First-principles data

1. cubic NaCl(100) grown on orthorhombic AlInN₂(010) [wurtzite (10-10)], fit 2: r²SCAN+rVV10 work of separation 0.559 J m-2, shortest nearest-neighbour distance across the interface 2.45 Å, interfacial dipole energy -0.697 eV
2. C₄₉-TiSi₂ on an InGaAs₂(001) substrate: r²SCAN with HSE06 band edges (remark: this method failed a lab check: a barrier's change between two contacts on one III–V crystal; this method failed a lab check: a barrier's change between two nitrides or other such compounds on Si or Ge) ΦBn -0.113 eV, ΦBp 0.632 eV
3. Ti₄Mn₃Fe₅ (P6̄m2): DFT (r2SCAN) E_f -0.15 eV per atom
4. cubic LiBr(100) grown on rhombohedral NaErS₂(101̄4), fit 2: r²SCAN+rVV10 work of separation 0.294 J m-2, shortest nearest-neighbour distance across the interface 2.48 Å, interfacial dipole energy 0.190 eV
5. monoclinic LuTaO₄(111̄)/wolframite-type InNbO₄(111̄) heterojunction: r²SCAN+rVV10 with HSE06 band edges valence band lineup (film measured from the substrate) 0.126 eV, conduction band lineup (film measured from the substrate) 0.965 eV
6. cubic SiGe(110) grown on chalcopyrite CaGeN₂(110): r²SCAN+rVV10 work of separation 2.11 J m-2, shortest nearest-neighbour distance across the interface 1.72 Å, interfacial dipole energy 1.25 eV
7. R-3c Ga2O3(01-12) on R-3c RhF3(01-12): r²SCAN+rVV10 with HSE06 band edges valence band lineup (film measured from the substrate) -0.912 eV, conduction band lineup (film measured from the substrate) 0.519 eV
8. I41/amd TiO2(112) on Fm-3m HgF2(100): r²SCAN+rVV10 work of separation 2.04 J m-2, shortest nearest-neighbour distance across the interface 1.91 Å, interfacial dipole energy -0.271 eV
9. PbGe₁₅O₃₂ (Cmmm): hybrid DFT (HSE06) calculated bandgap energy 3.28 eV
10. R-3m YOF(0001) on R-3m Al4C3(0001): r²SCAN+rVV10 with HSE06 band edges valence band lineup (film measured from the substrate) -3.59 eV, conduction band lineup (film measured from the substrate) 0.926 eV
11. cubic SrF₂(111) grown on cubic SrN₂O₆(111): r²SCAN+rVV10 work of separation 0.293 J m-2, shortest nearest-neighbour distance across the interface 2.65 Å, interfacial dipole energy -0.560 eV
12. cubic TaIr₃(111) grown on hexagonal AlN(112̄0): r²SCAN+rVV10 shortest nearest-neighbour distance across the interface 2.04 Å, interfacial dipole energy 1.10 eV
13. B1 KF(100) grown on tetragonal LaOCl(001): r²SCAN+rVV10 work of separation 0.175 J m-2, shortest nearest-neighbour distance across the interface 3.15 Å, interfacial dipole energy -0.380 eV
14. Mg₃Al on top of HfO₂: DFT (r2SCAN) (remark: a learned potential made the glass; this method failed a lab check: effective work function on HfO₂) Φm,eff 3.31 eV
15. hexagonal Ru(101̄1) grown on cubic SrO(100): r²SCAN+rVV10 shortest nearest-neighbour distance across the interface 2.07 Å, interfacial dipole energy 2.76 eV
16. triclinic Ca₂V₂O₇(100)/rhombohedral Al₂O₃(011̄2) heterojunction: r²SCAN+rVV10 with HSE06 band edges valence band lineup (film measured from the substrate) -0.0152 eV, conduction band lineup (film measured from the substrate) -3.70 eV
17. Co(0001)/LiNbO₃(112̄0): r²SCAN+rVV10 (remark: this method failed a lab check: a work of adhesion's change between two substrates) work of separation 1.27 J m-2, adhesion energy Wad (capped at twice the metal's surface energy) 1.27 J m-2, equilibrium contact angle 120 deg
18. V₂W₂Re (I4/mmm): DFT (r2SCAN) total magnetic moment per atom 0.00 μB/atom
19. TiO₂(101) [I4₁/amd] grown on orthorhombic BaNb₂O₆(010): r²SCAN+rVV10 work of separation 0.894 J m-2, shortest nearest-neighbour distance across the interface 1.91 Å, interfacial dipole energy 0.987 eV
20. Ga₂Ti₂O₇ (P2/m): DFT (r2SCAN) modulus of rigidity 88 GPa, Young's modulus 229 GPa
21. P-3m1 Ta2C(0001) on P63mc GaN(10-10): r²SCAN+rVV10 (remark: this method failed a lab check: work of separation) work of separation 3.88 J m-2
22. cubic Ir(110) grown on Cu3Au-type VIr₃(110), fit 2: r²SCAN+rVV10 work of separation 7.48 J m-2, shortest nearest-neighbour distance across the interface 2.67 Å, Φ(film) − Φ(substrate) 0.814 eV
23. Sc₆In₂O (P3̄m1): DFT (r2SCAN) total magnetic moment per atom 0.40 μB/atom
24. P4/nmm LaOBr(001) on Cmcm Sr3Sn2O7(100): r²SCAN+rVV10 work of separation 0.376 J m-2, shortest nearest-neighbour distance across the interface 3.18 Å, interfacial dipole energy 0.158 eV